Computed values

| Compound | Symmetry | Functional | ΔE_f [eV atom⁻¹] |
|---|---|---|---|
| FrKI2 | R-3m | r2SCAN+rVV10 | -1.68 |
| WCoNi2 | I-4m2 | DFT-r2SCAN | 0.01 |
| Ca2Cu5Si3 | Ibam | DFT-r2SCAN | -0.31 |
| tetragonal TaMn5Al4 | P4/mmm | DFT-r2SCAN | -0.25 |
| TaRh6Sn | P4/mmm | DFT-r2SCAN | -0.49 |
| orthorhombic Sr11InP9 | Iba2 | r2SCAN+rVV10 | -1.27 |
| orthorhombic Zr4AlN2 | Cmcm | DFT-r2SCAN | -1.29 |
| cubic Tm3Ni6Al2 | Im-3m | DFT-r2SCAN | -0.60 |
| trigonal Cs3BiV2O8 | P-3m1 | DFT-r2SCAN | -2.30 |
| tetragonal In2ZrCl5F | I4mm | r2SCAN+rVV10 | -1.90 |
| monoclinic Zr2NiSb | P2_1/m | DFT-r2SCAN | -0.66 |
| monoclinic KReBr6 | C2/c | r2SCAN+rVV10 | -0.78 |
| trigonal Ba3NpZr2O9 | P-3m1 | r2SCAN+U | -3.59 |
| rhombohedral Ca3HgI8 | R-3m | r2SCAN+rVV10 | -1.45 |
| tetragonal NaAgSe | P4/nmm | DFT-r2SCAN | -0.75 |
| triclinic Mg2Cr3O8 | P-1 | r2SCAN+U | -2.34 |